{"formula": "a-In–Ga–Zn–O with cation ratio In:Ga:Zn = 10:1:1", "case": "In atom (with a share of the trapped electrons; neighbours O at 2.16, 2.17, 2.25, 2.30 and 2.39 Å; nearest metal In at 2.89 Å; 4.62 Å from the defect) at interstitial H (charge -1; as a hydroxyl; nearest metals Ga at 2.5 Å, In at 2.7 Å, In at 2.9 Å, In at 2.9 Å and In at 2.9 Å)", "xc": "LAK on r2SCAN geometries", "remark": "such values missed their lab check, which had only other elements; a learned potential made the glass; metals trap two of the electrons, and in HSE06 such forms are almost never as stable as charge +1", "quadrupole coupling constant C_Q of ¹¹⁵In [MHz]": 161, "quadrupole asymmetry parameter η": 0.72}
{"formula": "indium zinc oxide (amorphous, 2 In per 1 Zn)", "case": "In atom (bonded to 5 O; to 6 O without the defect; 2.15 Å from the defect) at an O vacancy (charge +2; the missing O was bonded to 2 In and 1 Zn; nearest metals Zn at 1.5 Å, In at 2.1 Å, Zn at 2.7 Å, In at 2.9 Å and Zn at 3.1 Å)", "xc": "HSE06 on r2SCAN geometries", "remark": "such values missed their lab check, which had only other elements; a learned potential made the glass", "quadrupole coupling constant C_Q of ¹¹⁵In [MHz]": -258}
{"formula": "a-In2O3", "case": "In atom (bonded to 6 O; to 5 O without the defect; 3.72 Å from the defect) at interstitial H (charge -1; as H on metal; nearest metals In at 1.9 Å, In at 2.0 Å, In at 2.8 Å, In at 3.0 Å and In at 3.3 Å)", "xc": "LAK on r2SCAN geometries", "remark": "such values missed their lab check, which had only other elements; a learned potential made the glass; usually not the lowest form at this charge", "quadrupole coupling constant C_Q of ¹¹⁵In [MHz]": 175}
{"formula": "indium gallium oxide (amorphous, 1 In per 1 Ga)", "case": "In atom (bonded to 5 O; 3.36 Å from the defect) at an O vacancy with one H 4.3 Å away (charge -1; as H on metal; the missing O was bonded to 1 In and 2 Ga; the metals nearest to the vacant site are Ga at 1.6 Å, Ga at 1.7 Å, In at 1.8 Å, Ga at 2.7 Å and Ga at 4.2 Å)", "xc": "DFT (r2SCAN)", "remark": "such values missed their lab check, which had only other elements; a learned potential made the glass; metals trap two of the electrons, and in HSE06 such forms are almost never as stable as charge +1", "quadrupole coupling constant C_Q of ¹¹⁵In [MHz]": -223, "quadrupole asymmetry parameter η": 0.81}